Simulation summary

BGe₃Ta₅ in P6₃/mcm, no. 193
functional: r2SCAN meta-GGA
absolute value of eQV_zz/h at the boron nucleus: 0.654 MHz
max. NQR freq. (B): 0.327 MHz

AlRu₃Ti₄ in Pmmm, no. 47
functional: r2SCAN meta-GGA
average Bader volume per Ti atom: 9.8 Å3
average Bader volume per Ru atom: 21.0 Å3
average Bader volume per Al atom: 15.7 Å3

AsBr₃Ca₃ in Pm-3m, no. 221
functional: r2SCAN+rVV10
B/G: 1.50
longitudinal speed of sound: 4.61 km/s
shear wave velocity: 2.74 km/s
average sound speed v_avg: 3.03 km/s
Debye temperature θ_D: 293 K
κ_L,min: 0.59 W/(m·K)

FeO₆Sr₂Te in P-1, no. 2
functional: r2SCAN+U
electric field gradient V_zz at Te: 5.19 ×10²¹ V/m²
asymmetry parameter η of the Te EFG tensor: 0.06